[r²SCAN molecular dynamics] Sb2Te3, recoiling Te atom, tetradymite structure, bonded to 3 Sb, 140-atom cell at 0 K, at r2SCAN+rVV10's lattice, kicked about 3° off [000-1], 121° from pointing at a bonded neighbour, on a line that passes 2.2 Å from the Sb atom 4.8 Å ahead (remark: not checked against measurements): threshold displacement energy (for any lasting damage) = 10.4 eV
[r²SCAN molecular dynamics] HfO2 (hafnium(IV) oxide), lattice Hf atom given an initial recoil energy, P2₁/c baddeleyite, a < b < c, β = 99°, CN = 7 (O), 192-atom box at 0 K, primary knock-on aimed ~3° off [010], 38° from any bond direction, straight-line track 1.3 Å from the O atom lying 1.6 Å ahead (remark: this method missed its lab check in oxides; there may be one vacancy fewer): threshold displacement energy (for a Frenkel pair, not necessarily of the struck atom) = 41.0 eV
[r²SCAN molecular dynamics] AlN (P63mc), recoiling Al atom, wurtzite structure, bonded to 4 N, 192-atom cell at 0 K, kicked about 3° off [0001], 3° from pointing at a bonded neighbour, on a line that passes 0.1 Å from the N atom 1.9 Å ahead (remark: not checked against measurements): threshold displacement energy (for any lasting damage) = 102 eV, threshold displacement energy (for a Frenkel pair, not necessarily of the struck atom) = 102 eV
[r²SCAN molecular dynamics] MoS2 (moly disulfide), lattice S atom given an initial recoil energy, 2H structure, 3-fold Mo coordination, 150 atoms per simulation cell, 0 K, r2SCAN+rVV10 lattice, initial velocity ≈3° from [10-10] and 65° from one of the atom's outgoing bond vectors, along a line missing the Mo 3.7 Å ahead by 1.4 Å (remark: not checked against measurements): threshold displacement energy (for any lasting damage) = 15.0 eV, threshold displacement energy (for a Frenkel pair, not necessarily of the struck atom) = 15.0 eV